DFT results

Q: What does HSE06 give for the Va_N-Li_Al complex in wurtzite AlN (space group No. 186) (charge -2, spin 1/2, about Cs symmetry, nucleus: Li with 3 N at 1.98 to 2.02 Å, part of the defect, 3.14 Å from the atom with the most spin)?
A: The ⁷Li Fermi contact coupling A_iso is -0.87 MHz, the ⁷Li dipolar hyperfine coupling T (A∥ = a_iso + 2T) is 0.63 MHz, the nuclear quadrupole coupling constant of lithium-7 is -0.27 MHz, the asymmetry parameter of the electric-field-gradient (EFG) tensor is 0.17 and the spin-up minus spin-down electron count in the atom's Voronoi cell is 0.019 electrons.